Calculations on a C atom (in C2H3O2; bonded to 3 H and C) of reacted acetic acid (split into C2H3O2 (on Al) and H (on O)) on bare alpha-Al2O3 (1-102) (coverage 0.82 × 10¹⁴ cm⁻²) with HSE06 ΔSCF on r2SCAN+rVV10 geometries (remark: not checked against measurements; other products may be lower) yield a C 1s core-level shift with respect to C bound to 3 H and another C in gaseous AcOH of -0.73 eV.
Calculations on a C atom (in a molecule with no bond to the surface; bonded to N and 2 C; C-N 1.37 Å, C-C 1.40 to 1.41 Å) of intact adsorbed benzotriazole on α-cristobalite SiO2(101) surface with 2.4 OSi(CH3)3 and 2.4 OH groups per nm² (coverage 0.61 × 10¹⁴ cm⁻²) with PBEsol ΔSCF on r2SCAN+rVV10 geometries (remark: not checked against measurements; one of several forms of this termination) yield a core-level C 1s binding-energy shift (relative to C bonded to N and 2 C in gaseous benzotriazole, 1.38, 1.40 and 1.41 Å from its heavy neighbours) of -0.70 eV.
With r2SCAN ΔSCF on r2SCAN+rVV10 geometries, we obtain for a C atom (bonded to 3 H and N; one of 4 alike) of intact adsorbed SiMe2(NMe2)2 on clean m-ZrO2(-111) (coverage 0.75 × 10¹⁴ cm⁻²) (remark: not checked against measurements) a C 1s core-level binding energy minus that of C bonded to 3 H and one N in SiMe2(NMe2)2(g) of -0.05 eV.
Calculations on a C atom (bonded to H, N and C; one of 2 alike) of intact adsorbed pyridine on aminated monoclinic HfO2(001) (bridging NH2: 3.8 nm⁻², bridging OH: 3.8 nm⁻²) (coverage 0.95 × 10¹⁴ cm⁻²) with PBEsol ΔSCF on r2SCAN+rVV10 geometries (remark: not checked against measurements; the surface is metastable, as it has a lower form; less sure, as electrons probably drifted into a level that the hole pulls down) yield a ΔEB(C 1s) vs. C bonded to H, N and C in gas-phase pyridine of -0.83 eV.